| compound | case | theory | remark | result |
|---|---|---|---|---|
| amorphous mixed oxide of indium, gallium and zinc in the atomic proportions 1:3:2 | O atom (bonded to 2 Ga and 1 Zn; 2.48 Å from the defect) at interstitial H (charge -1; as H on metal; nearest metals Zn at 1.6 Å, Ga at 1.9 Å, Ga at 2.7 Å, Zn at 2.7 Å and Zn at 3.6 Å) | HSE06 on r2SCAN geometries | such values missed their lab check; a learned potential made the glass; usually not the lowest form at this charge | ¹⁷O quadrupole coupling C_Q (eQV_zz/h) 4.14 MHz |
| Ga-Zn-O in the amorphous phase (Ga:Zn at. ratio 1:5) | O atom (bonded to 1 Ga and 3 Zn at 1.85 to 2.11 Å), undefected host, quenched structure no. 3 | r2SCAN with semicore states | such values missed their lab check; a learned potential made the glass | ¹⁷O quadrupole coupling C_Q (eQV_zz/h) -2.96 MHz |
| In-Zn-O in the amorphous phase (In:Zn at. ratio 2:1) | O atom (bonded to 3 In; 3.44 Å from the defect) at an O vacancy (charge 0; the missing O was bonded to 3 In and 1 Zn; nearest metals In at 1.7 Å, In at 2.2 Å, Zn at 2.3 Å, In at 2.7 Å and Zn at 3.4 Å) | HSE06 on r2SCAN geometries | such values missed their lab check; a learned potential made the glass; it may ionize in a larger cell | ¹⁷O quadrupole coupling C_Q (eQV_zz/h) 2.19 MHz |
| In-Zn-O in the amorphous phase (In:Zn at. ratio 1:3) | O atom (bonded to 4 Zn; 2.79 Å from the defect) at an O vacancy holding one H (charge +1; as H on metal; the missing O was bonded to 1 In and 3 Zn; nearest metals Zn at 1.8 Å, In at 2.1 Å, Zn at 2.5 Å, Zn at 2.6 Å and Zn at 2.9 Å) | LAK on r2SCAN geometries | such values missed their lab check; a learned potential made the glass | ¹⁷O quadrupole coupling C_Q (eQV_zz/h) 2.71 MHz |
| amorphous mixed oxide of indium, gallium and zinc in the atomic proportions 1:3:6 | O atom (bonded to 1 In and 2 Ga at 1.83 to 2.31 Å), undefected host, quenched structure no. 8 | LAK on r2SCAN geometries | such values missed their lab check; a learned potential made the glass | ¹⁷O quadrupole coupling C_Q (eQV_zz/h) 5.02 MHz |
| amorphous Ga-Zn oxide (Ga:Zn = 1:2) | O atom (bonded to 4 Zn at 1.87 to 2.11 Å), defect-free, quenched sample 4 | LAK on r2SCAN geometries | such values missed their lab check; a learned potential made the glass | ¹⁷O quadrupole coupling C_Q (eQV_zz/h) 2.51 MHz |
| amorphous In-Ga oxide (In:Ga = 2:1) | O atom (neighbours Ga at 1.90 Å (which has 4 O), In at 2.06 Å (4 O), In at 2.16 Å (5 O); 2.0 Å from the defect) at an O vacancy holding one H (charge -1; as H on metal; the missing O was bonded to 3 In and 1 Ga; nearest metals In at 1.9 Å, Ga at 2.1 Å, In at 2.1 Å, In at 2.6 Å and In at 3.3 Å) | LAK on r2SCAN geometries | such values missed their lab check; a learned potential made the glass; the structure isn't a minimum in HSE06; it may ionize in a larger cell; metals trap two of the electrons, and in HSE06 such forms are almost never as stable as charge +1; the sign means little, as η is near 1 | ¹⁷O quadrupole coupling C_Q (eQV_zz/h) -4.84 MHz; EFG asymmetry parameter η 0.85 |
| amorphous mixed oxide of indium, gallium and zinc in the atomic proportions 2:1:3 | O atom (bonded to 1 In and 3 Zn at 1.92 to 2.37 Å), undefected host, quenched structure no. 7 | r2SCAN with semicore states | such values missed their lab check; a learned potential made the glass | ¹⁷O quadrupole coupling C_Q (eQV_zz/h) 3.72 MHz |
| amorphous Ga-Zn oxide (Ga:Zn = 1:1) | O atom (bonded to 2 Ga and 2 Zn at 1.88 to 2.06 Å), defect-free, quenched sample 3 | r2SCAN with semicore states | such values missed their lab check; a learned potential made the glass; the sign means little, as η is near 1 | ¹⁷O quadrupole coupling C_Q (eQV_zz/h) 3.15 MHz |
| In-Ga-O in the amorphous phase (In:Ga at. ratio 1:5) | O atom (neighbours Ga at 1.83 Å (which has 3 O), Ga at 1.90 Å (4 O), In at 2.15 Å (5 O); 3.0 Å from the defect) at an O vacancy holding one H (charge +1; as H on metal; the missing O was bonded to 3 Ga; nearest metals Ga at 1.9 Å, Ga at 2.2 Å, Ga at 2.5 Å, Ga at 3.4 Å and Ga at 3.4 Å) | r2SCAN | such values missed their lab check; a learned potential made the glass; includes a lasting rearrangement of the glass | ¹⁷O quadrupole coupling C_Q (eQV_zz/h) 4.37 MHz; EFG asymmetry parameter η 0.68 |
| am-Ga2O3 | O atom (bonded to 3 Ga; 2.92 Å from the defect) at interstitial H (charge -1; as H on metal; nearest metals Ga at 1.5 Å, Ga at 2.6 Å, Ga at 2.6 Å, Ga at 2.7 Å and Ga at 3.4 Å) | r2SCAN | such values missed their lab check; a learned potential made the glass; usually not the lowest form at this charge | ¹⁷O quadrupole coupling C_Q (eQV_zz/h) 5.01 MHz; EFG asymmetry parameter η 0.20 |
| amorphous mixed oxide of indium, gallium and zinc in the atomic proportions 5:1:3 | O atom (bonded to 4 In; 3.54 Å from the defect) at interstitial H (charge -1; as a hydroxyl; nearest metals In at 2.5 Å, In at 2.6 Å, In at 2.6 Å, Ga at 2.7 Å and Zn at 3.0 Å) | r2SCAN | such values missed their lab check; a learned potential made the glass; it may ionize in a larger cell; metals trap two of the electrons, and in HSE06 such forms are almost never as stable as charge +1 | ¹⁷O quadrupole coupling C_Q (eQV_zz/h) 3.16 MHz; EFG asymmetry parameter η 0.85 |
| am-In2O3 | O atom (bonded to 3 In; 2.18 Å from the defect) at interstitial H (charge -1; as a hydroxyl; nearest metals In at 2.6 Å, In at 2.7 Å, In at 2.7 Å, In at 2.9 Å and In at 3.5 Å) | HSE06 on r2SCAN geometries | such values missed their lab check; a learned potential made the glass; it may ionize in a larger cell; metals trap two of the electrons, and in HSE06 such forms are almost never as stable as charge +1; includes a lasting rearrangement of the glass | ¹⁷O quadrupole coupling C_Q (eQV_zz/h) 4.77 MHz |
| In-Zn-O in the amorphous phase (In:Zn at. ratio 1:2) | O atom (bonded to 2 In and 2 Zn; to 1 In and 3 Zn without the defect; 1.57 Å from the defect) at an O vacancy (charge +2; the missing O was bonded to 2 In and 2 Zn; nearest metals Zn at 1.9 Å, In at 1.9 Å, Zn at 2.0 Å, In at 2.5 Å and Zn at 3.0 Å) | LAK on r2SCAN geometries | such values missed their lab check; a learned potential made the glass | ¹⁷O quadrupole coupling C_Q (eQV_zz/h) -2.37 MHz |
| amorphous mixed oxide of indium, gallium and zinc in the atomic proportions 2:1:2 | O atom (bonded to 1 In and 3 Zn; 2.91 Å from the defect) at interstitial H (charge -1; as H on metal; nearest metals Zn at 1.7 Å, Zn at 1.7 Å, In at 3.2 Å, In at 3.2 Å and Zn at 3.5 Å) | r2SCAN | such values missed their lab check; a learned potential made the glass; usually not the lowest form at this charge | ¹⁷O quadrupole coupling C_Q (eQV_zz/h) -2.85 MHz; EFG asymmetry parameter η 0.52 |
| amorphous mixed oxide of indium, gallium and zinc in the atomic proportions 3:2:1 | O atom (bonded to 4 In at 2.15 to 2.30 Å), undefected host, quenched structure no. 7 | LAK on r2SCAN geometries | such values missed their lab check; a learned potential made the glass | ¹⁷O quadrupole coupling C_Q (eQV_zz/h) -2.32 MHz |
| amorphous InGaZnO4 (cooled at 3 K/ps) | O atom (bonded to 1 In, 1 Ga and 2 Zn; 2.73 Å from the defect) at an O vacancy (charge +2; the missing O was bonded to 2 In and 1 Ga; nearest metals In at 2.0 Å, Ga at 2.1 Å, Ga at 2.5 Å, In at 2.7 Å and Ga at 3.3 Å) | r2SCAN | such values missed their lab check; a learned potential made the glass | ¹⁷O quadrupole coupling C_Q (eQV_zz/h) 3.84 MHz; EFG asymmetry parameter η 0.22 |
| amorphous In-Ga-Zn oxide (In:Ga:Zn = 10:1:1) | O atom (bonded to 3 In; 2.97 Å from the defect) at two interstitial H from a split H2 (charge 0; as one H on metal and a hydroxyl; the metals nearest to either H are In at 1.9 Å, In at 2.0 Å, In at 2.5 Å, In at 2.6 Å and In at 2.7 Å) | HSE06 on r2SCAN geometries | such values missed their lab check; a learned potential made the glass | ¹⁷O quadrupole coupling C_Q (eQV_zz/h) 5.90 MHz |
| In-Ga-O in the amorphous phase (In:Ga at. ratio 3:1) | O atom (bonded to 4 In; 3.58 Å from the defect) at an O vacancy (charge +2; the missing O was bonded to 2 In and 1 Ga; nearest metals In at 2.3 Å, Ga at 2.3 Å, In at 2.4 Å, Ga at 3.2 Å and In at 3.4 Å) | HSE06 on r2SCAN geometries | such values missed their lab check; a learned potential made the glass; includes a lasting rearrangement of the glass; the sign means little, as η is near 1 | ¹⁷O quadrupole coupling C_Q (eQV_zz/h) 2.04 MHz |
| amorphous Ga-Zn oxide (Ga:Zn = 2:1) | O atom (bonded to 3 Ga; 2.83 Å from the defect) at an O vacancy (charge 0; the missing O was bonded to 2 Ga and 1 Zn; nearest metals Zn at 1.5 Å, Ga at 1.6 Å, Ga at 1.8 Å, Ga at 3.1 Å and Ga at 3.3 Å) | r2SCAN | such values missed their lab check; a learned potential made the glass | ¹⁷O quadrupole coupling C_Q (eQV_zz/h) 5.39 MHz; EFG asymmetry parameter η 0.58 |
| amorphous In-Ga-Zn oxide (In:Ga:Zn = 1:1:4) | O atom (bonded to 2 In and 1 Ga; 3.15 Å from the defect) at an O vacancy holding one H (charge +1; as H on metal; the missing O was bonded to 1 In and 3 Zn; nearest metals Zn at 1.8 Å, Zn at 1.8 Å, Zn at 2.0 Å, In at 2.4 Å and Ga at 3.6 Å) | LAK on r2SCAN geometries | such values missed their lab check; a learned potential made the glass | ¹⁷O quadrupole coupling C_Q (eQV_zz/h) 3.88 MHz |
| amorphous mixed oxide of indium, gallium and zinc in the atomic proportions 5:1:6 | O atom (neighbours Zn at 1.92 Å (which has 3 O), Zn at 1.94 Å (4 O), Zn at 2.00 Å (4 O), In at 2.10 Å (5 O); 3.43 Å from the defect) at interstitial H (charge -1; as H on metal; nearest metals Zn at 1.6 Å, Zn at 1.9 Å, In at 2.0 Å, Zn at 2.2 Å and In at 3.4 Å) | HSE06 on r2SCAN geometries | such values missed their lab check; a learned potential made the glass; usually not the lowest form at this charge | ¹⁷O quadrupole coupling C_Q (eQV_zz/h) -2.61 MHz; EFG asymmetry parameter η 0.68 |
| In-Zn-O in the amorphous phase (In:Zn at. ratio 5:1) | O atom (bonded to 4 In at 2.14 to 2.19 Å), undefected host, quenched structure no. 5 | LAK on r2SCAN geometries | such values missed their lab check; a learned potential made the glass | ¹⁷O quadrupole coupling C_Q (eQV_zz/h) 1.44 MHz |
| amorphous In-Ga oxide (In:Ga = 1:2) | O atom (bonded to 3 Ga at 1.89 to 1.96 Å), defect-free, quenched sample 4 | r2SCAN with semicore states | such values missed their lab check; a learned potential made the glass | ¹⁷O quadrupole coupling C_Q (eQV_zz/h) 5.89 MHz |